r2SCAN run on LuAgS2 [R-3m], (0001) surface finished: surface energy γ = 0.40 J/m2
PBEsol run on monoclinic Zr₂ON₂ [C2/c], (101̄) face finished: surface energy γ = 1.53 J/m2
r2SCAN run on Cr4ZrN5 [I4/m], (100) surface finished: surface energy γ = 1.98 J/m2
r2SCAN run on orthorhombic Mg₂ZnTe₃ [Cmc2₁], (100) face finished: surface energy γ = 0.30 J/m2
r2SCAN run on triclinic AgBiCu₁₅Ga₈Al₇Te₃₂ [P1], (11̄0) face finished: surface energy γ = 0.31 J/m2
r2SCAN run on tetragonal Sc₃Ni₅B₂ [P4/mbm], (310) face finished: surface energy γ = 2.05 J/m2
r²SCAN+rVV10 run on hexagonal ReN₂H [P6₃mc], (101̄4) face finished: surface energy γ = 2.23 J/m2
r²SCAN+rVV10 run on Hg3V2O6 [P-1], (1-10) surface finished: surface energy γ = 0.51 J/m2
r2SCAN run on tetragonal BaCu₂O₂ [I4₁/amd], (100) face (remark: may be polar) finished: surface energy γ = 0.86 J/m2
r2SCAN run on triclinic Ca₁₂Ga₈Al₃Si₁₂AsN₃₆ [P1], (11̄0) face finished: surface energy γ = 1.74 J/m2
r2SCAN run on monoclinic Cs₂SnTeSe₂ [C2/m], (111̄) face finished: surface energy γ = 0.12 J/m2
r2SCAN run on monoclinic BaSrSn₂Se₃S [P2₁], (210) face finished: surface energy γ = 0.27 J/m2
r²SCAN+rVV10 run on KHTe2O6F2 [P-1], (010) surface finished: surface energy γ = 0.28 J/m2
r²SCAN+rVV10 run on cubic La₃CBi [Pm3̄m], (110) face finished: surface energy γ = 0.88 J/m2
r²SCAN+rVV10 run on trigonal La₄Ir₁₁ [P3̄m1], (011̄1) face finished: surface energy γ = 2.22 J/m2
r2SCAN run on gamma′-Ni₄N, (211) face finished: surface energy γ = 1.95 J/m2